Computed values

glassy aluminum magnesium zirconium oxide (Al0.63Mg0.21Zr0.16O1.475)
functional: r²SCAN+rVV10
remark: a learned potential made the glass
electronic contribution to the dielectric constant: 3.21
static dielectric constant κ: 12.2

glassy aluminum magnesium hafnium silicon oxide (Al0.41Mg0.27Hf0.18Si0.14O1.525)
functional: r²SCAN+rVV10
remark: a learned potential made the glass
electronic contribution to the dielectric constant: 3.03
static dielectric constant κ: 10.1

glassy (Zr0.64Si0.36)O2
functional: r²SCAN+rVV10
remark: a learned potential made the glass
electronic contribution to the dielectric constant: 3.75
static dielectric constant κ: 14.8

glassy Hf21.6La10.4Si6.6O40.6N20.9
functional: r²SCAN+rVV10
remark: a learned potential made the glass
electronic contribution to the dielectric constant: 4.92
static dielectric constant κ: 22.2

amorphous Si-B-Al-O-N (cation ratio Si:B:Al = 89:6:5, N/(N+O) = 0.45)
functional: r²SCAN+rVV10
remark: a learned potential made the glass
electronic contribution to the dielectric constant: 3.03
static dielectric constant κ: 6.02

amorphous Si64Ge36 oxide
functional: r²SCAN+rVV10
remark: a learned potential made the glass
electronic contribution to the dielectric constant: 2.31
static dielectric constant κ: 4.40

glassy titanium germanium niobium oxide (Ti0.61Ge0.22Nb0.17O2.085)
functional: r²SCAN+rVV10
remark: a learned potential made the glass
electronic contribution to the dielectric constant: 4.70
static dielectric constant κ: 19.8

glassy zinc tin gallium oxide (Zn0.51Sn0.28Ga0.21O1.385)
functional: r²SCAN+rVV10
remark: a learned potential made the glass
electronic contribution to the dielectric constant: 4.09
static dielectric constant κ: 13.9

amorphous Si75Zr25 oxynitride with 59% N
functional: r²SCAN+rVV10
remark: a learned potential made the glass
electronic contribution to the dielectric constant: 4.07
static dielectric constant κ: 11.5

glassy Al29.7Mg11.2Sr7.8O27.2N24.1
functional: r²SCAN+rVV10
remark: a learned potential made the glass
electronic contribution to the dielectric constant: 3.61
static dielectric constant κ: 11.2

amorphous Ti51Al31Nb18 oxide
functional: r²SCAN+rVV10
remark: a learned potential made the glass
electronic contribution to the dielectric constant: 4.61
static dielectric constant κ: 19.6

glassy hafnium tantalum zirconium oxide (Hf0.66Ta0.17Zr0.17O2.085)
functional: r²SCAN+rVV10
remark: a learned potential made the glass
electronic contribution to the dielectric constant: 4.42
static dielectric constant κ: 19.7